With MS0, we obtain for a nanosheet of monoclinic VPdTe4 in Cm, monoclinic (2 layers) an electronic density of states near the Fermi level (within about 0.2 eV) of 0.377 states/eV per atom, a spin polarization near EF of -9.02 % and a maximum local spin moment of 1.453 μ_B.
Calculations on orthorhombic MnFeB3 in Cmcm, orthorhombic with r2SCAN yield a formation energy per atom of -0.27 eV/atom.
With r2SCAN, we obtain for TaIrNiZn in I-4m2 an electronic density of states near the Fermi level (within about 0.4 eV) of 0.454 states/eV per atom.
With PBEsol, we obtain for a Bi dopant on a Sn site in orthorhombic MgSnPAs in I212121, orthorhombic (1 in 8) a substitution energy of 1.21 eV.